DFT results

| Crystal | Symmetry | Functional | Softest optical mode frequency at q = 0 (negative if unstable) [1/cm] |
|---|---|---|---|
| Hg2MgTe3 | P3m1 | MACE-MPA-0 (machine-learned potential) | 22.96 |
| Ga5AlAs5Bi | P3m1 | GFN1-xTB (tight binding) | 15.80 |